α-cristobalite SiO2(101) with 4.9 single silanols per nm², band of the bend of OH bonded to Hf and Si (mixed with the Si-O stretch of OH bonded to Si; bend of OH bonded to Si; the higher in wavenumber of 2 such; 2 modes per cell) at the reacting site before the step Hf-O-H* + TiCl4 → Hf-O-TiCl3* + HCl (earlier: HfCl4 binds at O-H and loses Cl as HCl, then H2O replaces the grafted group's Cl with OH, releasing HCl (three times)), 1.6 nm² cell
functional: DFT (PBEsol)
remark: not checked against measurements
I_IR per cell (E ⊥ surface): 270 km/mol